BaPbSn2O6 in Pmm2
functional: MACE-MPA-0 (machine-learned potential)
remark: without LO-TO splitting
highest optical phonon frequency at Γ: 622 cm^-1

Be3HgO4 in I-42m
functional: r2SCAN+rVV10
remark: doubtful
harmonic average of the effective mass of holes over crystal directions: 1.883 mₑ

Ni5Ga3 in Cmmm, uniaxial strain ∥ [100]: +1%
functional: PET-OMat-S (machine-learned potential)
E_strained − E_unstrained: 0.336 meV/atom
uniaxial normal stress (compression negative): 0.902 GPa

diarsenic trisulfide (As2S3), nanosheet, uniaxial strain of +2% in the sheet plane, transverse to the shortest primitive vector
functional: PBE+D4
E_vac − E_CBM: 3.84 eV